First-principles data

Within DFT-LDA, C2 Si1 Zr1 (space group #160) is found to have a calculated smallest direct gap of 0.961 eV.
Within DFT-LDA, Hf1 S6 Zr2 (space group #162) is found to have a calculated smallest direct gap of 1.419 eV.
pyrochlore lutetium titanate (at a pressure of 3 GPa) was studied in r²SCAN+D3(BJ)+SOC, where its calculated smallest direct gap equals 3.110 eV.
Within HSE, Ba1 O3 Pd1 (space group #194) is found to have a calculated smallest direct gap of 3.451 eV.
cubic antiperovskite Sr3SnO was studied in r²SCAN (remark: doubtful: the gap is so narrow that the bands may be crossed or inverted), where its calculated smallest direct gap equals 0.051 eV.
Au1 Ca2 P1 (space group #225) was studied in HSE, where its calculated smallest direct gap equals 0.642 eV.
Within optB86b-vdW, CaMg3Ta2N6 (space group P1) (on the lattice of CaMg3As2N6) is found to have a calculated smallest direct gap of 3.092 eV.
Al1 In1 Se1 Te3 Zn1 (space group #1) was studied in r²SCAN+SOC, where its calculated smallest direct gap equals 1.528 eV.
Ba3 S1 Te2 (space group #139) was studied in MN15, where its calculated smallest direct gap equals 3.382 eV.
Al4 As4 Cd1 S1 (space group #160) (under biaxial strain of +1% in the (10-10) plane, other dimensions fixed) was studied in r²SCAN0, where its calculated smallest direct gap equals 3.160 eV.
Al3 Bi4 In1 (space group #156) (in the InAl3Sb4 lattice) was studied in HSE, where its calculated smallest direct gap equals 0.238 eV.
Within HSE, K1 Sb1 Zn1 (space group #187) is found to have a calculated smallest direct gap of 1.222 eV.